At the r2SCAN level, cristobalite-type phosphorus oxynitride [I2₁2₁2₁, no. 24] shows a density of 2.72 g/cm³, an energy above competing phases of -56 meV/atom and a cohesive energy of 4.96 eV/atom.
According to DD-r²SCANH with spin-orbit coupling, orthorhombic AlF₅Zn [Immm, no. 71] has a computed band gap of 12.00 eV.
According to HSE06, AgInTe2 [P-4m2] has a net moment of 0.00 μB/atom.
At the r2SCAN level, tetragonal I₄MgNa₂ [I4̄, no. 82] shows a density of 3.13 g/cm³, an energy above competing phases of 67 meV/atom and a cohesive energy of 2.58 eV/atom.
At the r2SCAN level, rhombohedral RhSrZn₂ [R3̄m, no. 166] shows a shear modulus of 27 GPa and a Young's modulus of 72 GPa.
According to r2SCAN, hexagonal Cd₃Si₅Sr₄ [P6̄m2, no. 187] has a bulk modulus of 49 GPa.
According to r2SCAN, monoclinic AlS₂Tl [C2/c, no. 15] has an energy of formation of -1.03 eV/atom.
According to PBEsol, Rh2Pt [P63/mcm] has a volume of 14.0 Å³/atom.